Simulation summary

When vacancy-compensated Ho-doped Pca2₁ ZrO2, Ho on 12.5% of cation sites and vacancies on 3.12% of O sites (stress-free, one quasi-random Zr28Ho4O62 cell, single domain, axis 1 the long one and 3 along the polarization as counted from fluorite) is calculated with r²SCAN+rVV10 (remark: not checked against measurements; a more distorted form of the stress-free polar phase is lower), the stiffness matrix element C11 is 342 GPa, the stiffness matrix element C22 is 364 GPa, the stiffness matrix element C33 is 375 GPa, the stiffness matrix element C23 is 132 GPa, the stiffness matrix element C13 is 119 GPa and the stiffness matrix element C12 is 145 GPa.